Tl3SbS3 (space group R3m) | r2SCAN+rVV10 and r2SCAN | main Raman peak position: 322 1/cm | area % of the strongest Raman peak: 37 | Raman efficiency dS/dΩ of the most intense line: 5500 ×10⁻⁹ per cm per sr | summed Raman efficiency ΣS_i (all peaks): 15000 ×10⁻⁹ per cm per sr | orientationally averaged clamped-ion permittivity: 9.09
AgCuAl2S4 (space group I-42m) | r2SCAN | main Raman peak position: 331 1/cm | area % of the strongest Raman peak: 50 | Raman efficiency dS/dΩ of the most intense line: 710 ×10⁻⁹ per cm per sr | summed Raman efficiency ΣS_i (all peaks): 1400 ×10⁻⁹ per cm per sr | orientationally averaged clamped-ion permittivity: 5.64
Sr6YSc(BO3)6 (space group R-3) | r2SCAN | main Raman peak position: 336 1/cm | area % of the strongest Raman peak: 13 | Raman efficiency dS/dΩ of the most intense line: 15 ×10⁻⁹ per cm per sr | summed Raman efficiency ΣS_i (all peaks): 120 ×10⁻⁹ per cm per sr | orientationally averaged clamped-ion permittivity: 3.08
magnesium monosulfide (space group R3m) | r2SCAN | main Raman peak position: 327 1/cm | area % of the strongest Raman peak: 38 | Raman efficiency dS/dΩ of the most intense line: 12 ×10⁻⁹ per cm per sr | summed Raman efficiency ΣS_i (all peaks): 31 ×10⁻⁹ per cm per sr | orientationally averaged clamped-ion permittivity: 3.76; vs measured: MgS (rock-salt, Fm-3m): electronic permittivity = 5.11
Zn2SeS (space group R3m) | r2SCAN | main Raman peak position: 188 1/cm | area % of the strongest Raman peak: 57 | Raman efficiency dS/dΩ of the most intense line: 43 ×10⁻⁹ per cm per sr | summed Raman efficiency ΣS_i (all peaks): 75 ×10⁻⁹ per cm per sr | orientationally averaged clamped-ion permittivity: 5.91
InGaSnF6 (space group P3m1) | r2SCAN+rVV10 and r2SCAN | main Raman peak position: 370 1/cm | area % of the strongest Raman peak: 29 | Raman efficiency dS/dΩ of the most intense line: 65 ×10⁻⁹ per cm per sr | summed Raman efficiency ΣS_i (all peaks): 220 ×10⁻⁹ per cm per sr | orientationally averaged clamped-ion permittivity: 3.16
zinc orthosilicate (space group I-42d) | r2SCAN | main Raman peak position: 859 1/cm | area % of the strongest Raman peak: 62 | Raman efficiency dS/dΩ of the most intense line: 32 ×10⁻⁹ per cm per sr | summed Raman efficiency ΣS_i (all peaks): 52 ×10⁻⁹ per cm per sr | orientationally averaged clamped-ion permittivity: 3.22
YZrF7 (space group P2_1) | r2SCAN | main Raman peak position: 636 1/cm | area % of the strongest Raman peak: 24 | Raman efficiency dS/dΩ of the most intense line: 12 ×10⁻⁹ per cm per sr | summed Raman efficiency ΣS_i (all peaks): 48 ×10⁻⁹ per cm per sr | orientationally averaged clamped-ion permittivity: 2.22
ordered BaW0.5Mo0.5O4 (space group I-4) | r2SCAN | main Raman peak position: 326 1/cm | area % of the strongest Raman peak: 19 | Raman efficiency dS/dΩ of the most intense line: 130 ×10⁻⁹ per cm per sr | summed Raman efficiency ΣS_i (all peaks): 670 ×10⁻⁹ per cm per sr | orientationally averaged clamped-ion permittivity: 3.32
ordered Sn0.5Ge0.5Se (space group Pmc2_1) | r2SCAN+rVV10 and r2SCAN | main Raman peak position: 143 1/cm | area % of the strongest Raman peak: 19 | Raman efficiency dS/dΩ of the most intense line: 21000 ×10⁻⁹ per cm per sr | summed Raman efficiency ΣS_i (all peaks): 110000 ×10⁻⁹ per cm per sr | orientationally averaged clamped-ion permittivity: 14.21
GaSnIrS2 (space group Cm) | r2SCAN | main Raman peak position: 197 1/cm | area % of the strongest Raman peak: 27 | Raman efficiency dS/dΩ of the most intense line: 4200 ×10⁻⁹ per cm per sr | summed Raman efficiency ΣS_i (all peaks): 16000 ×10⁻⁹ per cm per sr | orientationally averaged clamped-ion permittivity: 11.47
3R beta-cuprous thiocyanate | r2SCAN | main Raman peak position: 2198 1/cm | area % of the strongest Raman peak: 52 | Raman efficiency dS/dΩ of the most intense line: 3300 ×10⁻⁹ per cm per sr | summed Raman efficiency ΣS_i (all peaks): 6400 ×10⁻⁹ per cm per sr | orientationally averaged clamped-ion permittivity: 4.60
ordered Mg0.75Cd0.25S (space group P-43m) | r2SCAN | main Raman peak position: 83 1/cm | area % of the strongest Raman peak: 66 | Raman efficiency dS/dΩ of the most intense line: 140 ×10⁻⁹ per cm per sr | summed Raman efficiency ΣS_i (all peaks): 220 ×10⁻⁹ per cm per sr | orientationally averaged clamped-ion permittivity: 4.13
ZnInPS (space group R3m) | r2SCAN | main Raman peak position: 181 1/cm | area % of the strongest Raman peak: 34 | Raman efficiency dS/dΩ of the most intense line: 610 ×10⁻⁹ per cm per sr | summed Raman efficiency ΣS_i (all peaks): 1800 ×10⁻⁹ per cm per sr | orientationally averaged clamped-ion permittivity: 7.30
ordered CuIn0.5Al0.5Se1.5S0.5 (space group P1) | r2SCAN | main Raman peak position: 195 1/cm | area % of the strongest Raman peak: 34 | Raman efficiency dS/dΩ of the most intense line: 6700 ×10⁻⁹ per cm per sr | summed Raman efficiency ΣS_i (all peaks): 20000 ×10⁻⁹ per cm per sr | orientationally averaged clamped-ion permittivity: 8.07
NaGaCl4 (space group P212121) | r2SCAN+rVV10 and r2SCAN | main Raman peak position: 337 1/cm | area % of the strongest Raman peak: 40 | Raman efficiency dS/dΩ of the most intense line: 150 ×10⁻⁹ per cm per sr | summed Raman efficiency ΣS_i (all peaks): 360 ×10⁻⁹ per cm per sr | orientationally averaged clamped-ion permittivity: 2.69
dipotassium disulfide (space group P-62m) | r2SCAN+rVV10 and r2SCAN | main Raman peak position: 461 1/cm | area % of the strongest Raman peak: 48 | Raman efficiency dS/dΩ of the most intense line: 140 ×10⁻⁹ per cm per sr | summed Raman efficiency ΣS_i (all peaks): 300 ×10⁻⁹ per cm per sr | orientationally averaged clamped-ion permittivity: 3.00
Al11O15N (space group P1) | r2SCAN | main Raman peak position: 448 1/cm | area % of the strongest Raman peak: 6 | Raman efficiency dS/dΩ of the most intense line: 2.1 ×10⁻⁹ per cm per sr | summed Raman efficiency ΣS_i (all peaks): 34 ×10⁻⁹ per cm per sr | orientationally averaged clamped-ion permittivity: 3.08
BiMg2VO6 (space group Cmcm) | r2SCAN | main Raman peak position: 145 1/cm | area % of the strongest Raman peak: 20 | Raman efficiency dS/dΩ of the most intense line: 180 ×10⁻⁹ per cm per sr | summed Raman efficiency ΣS_i (all peaks): 900 ×10⁻⁹ per cm per sr | orientationally averaged clamped-ion permittivity: 3.73
trisodium trithioarsenite (space group P2_13) | r2SCAN | main Raman peak position: 364 1/cm | area % of the strongest Raman peak: 44 | Raman efficiency dS/dΩ of the most intense line: 1200 ×10⁻⁹ per cm per sr | summed Raman efficiency ΣS_i (all peaks): 2700 ×10⁻⁹ per cm per sr | orientationally averaged clamped-ion permittivity: 4.15
HfS3 (space group Cmcm) | r2SCAN+rVV10 and r2SCAN | main Raman peak position: 529 1/cm | area % of the strongest Raman peak: 61 | Raman efficiency dS/dΩ of the most intense line: 5700 ×10⁻⁹ per cm per sr | summed Raman efficiency ΣS_i (all peaks): 9200 ×10⁻⁹ per cm per sr | orientationally averaged clamped-ion permittivity: 6.60
ZrS3 (space group P21/m) | r2SCAN+rVV10 and r2SCAN | main Raman peak position: 537 1/cm | area % of the strongest Raman peak: 46 | Raman efficiency dS/dΩ of the most intense line: 3600 ×10⁻⁹ per cm per sr | summed Raman efficiency ΣS_i (all peaks): 8000 ×10⁻⁹ per cm per sr | orientationally averaged clamped-ion permittivity: 6.98
CaCu2O2 (space group I4_1/amd) | r2SCAN | main Raman peak position: 565 1/cm | area % of the strongest Raman peak: 66 | Raman efficiency dS/dΩ of the most intense line: 150 ×10⁻⁹ per cm per sr | summed Raman efficiency ΣS_i (all peaks): 230 ×10⁻⁹ per cm per sr | orientationally averaged clamped-ion permittivity: 6.05
Pr3WO6(BO3) (space group P6_3) | r2SCAN | main Raman peak position: 820 1/cm | area % of the strongest Raman peak: 18 | Raman efficiency dS/dΩ of the most intense line: 100 ×10⁻⁹ per cm per sr | summed Raman efficiency ΣS_i (all peaks): 590 ×10⁻⁹ per cm per sr | orientationally averaged clamped-ion permittivity: 4.15
SrBr2·6H2O (space group P321) | r2SCAN+rVV10 and r2SCAN | main Raman peak position: 3572 1/cm | area % of the strongest Raman peak: 31 | Raman efficiency dS/dΩ of the most intense line: 140 ×10⁻⁹ per cm per sr | summed Raman efficiency ΣS_i (all peaks): 440 ×10⁻⁹ per cm per sr | orientationally averaged clamped-ion permittivity: 2.50
Heusler Co2MnSi | r2SCAN | main Raman peak position: 274 1/cm
MgAl2Te4 (space group I-4) | r2SCAN+rVV10 and r2SCAN | main Raman peak position: 98 1/cm | area % of the strongest Raman peak: 59 | Raman efficiency dS/dΩ of the most intense line: 2900 ×10⁻⁹ per cm per sr | summed Raman efficiency ΣS_i (all peaks): 4900 ×10⁻⁹ per cm per sr | orientationally averaged clamped-ion permittivity: 6.35
InSbSe (space group Pm) | r2SCAN+rVV10 and r2SCAN | main Raman peak position: 129 1/cm | area % of the strongest Raman peak: 89 | Raman efficiency dS/dΩ of the most intense line: 17000 ×10⁻⁹ per cm per sr | summed Raman efficiency ΣS_i (all peaks): 19000 ×10⁻⁹ per cm per sr | orientationally averaged clamped-ion permittivity: 7.80
RbAg3Cd(CN)6 (space group P312) | r2SCAN | main Raman peak position: 2225 1/cm | area % of the strongest Raman peak: 47 | Raman efficiency dS/dΩ of the most intense line: 210 ×10⁻⁹ per cm per sr | summed Raman efficiency ΣS_i (all peaks): 440 ×10⁻⁹ per cm per sr | orientationally averaged clamped-ion permittivity: 2.80
SrB5O7F3 (space group Cmc2_1) | r2SCAN | main Raman peak position: 86 1/cm | area % of the strongest Raman peak: 10 | Raman efficiency dS/dΩ of the most intense line: 5.1 ×10⁻⁹ per cm per sr | summed Raman efficiency ΣS_i (all peaks): 51 ×10⁻⁹ per cm per sr | orientationally averaged clamped-ion permittivity: 2.31
CuZn2GaS4 (space group I-42m) | r2SCAN | main Raman peak position: 300 1/cm | area % of the strongest Raman peak: 43 | Raman efficiency dS/dΩ of the most intense line: 1300 ×10⁻⁹ per cm per sr | summed Raman efficiency ΣS_i (all peaks): 3000 ×10⁻⁹ per cm per sr | orientationally averaged clamped-ion permittivity: 6.29
Sm3GaO6 (space group Cmc2_1) | r2SCAN | main Raman peak position: 637 1/cm | area % of the strongest Raman peak: 12 | Raman efficiency dS/dΩ of the most intense line: 42 ×10⁻⁹ per cm per sr | summed Raman efficiency ΣS_i (all peaks): 340 ×10⁻⁹ per cm per sr | orientationally averaged clamped-ion permittivity: 3.97